First-principles data

| formula | case | functional | remark | WF after adsorption [eV] |
|---|---|---|---|---|
| clean (110) surface of molybdenum | reacted RuO4 (split into ORu (on Mo) and 3 × O (on Mo)), 0.89 nm⁻² coverage | r²SCAN on r²SCAN+rVV10 geometries | other products may be lower | 4.47 |
| clean (111) surface of rhodium | intact adsorbed EtSH, 1.01 nm⁻² coverage | r²SCAN on r²SCAN+rVV10 geometries | at best metastable, as a reacted form is lower | 4.00 |